Calculated properties

Calculations on an As dangling bond (backed by two Ga and one In) with S in place of the As near the interface of Al2O3 on In0.5Ga0.5As(110) (0.6 Å deep in In0.5Ga0.5As, from interface 1 at its top (110) face bordering Al2O3) with hybrid DFT (HSE06) (remark: one site in one model; shallow levels aren't counted) yield a stable charge across the gap of In0.5Ga0.5As of 0.00 e.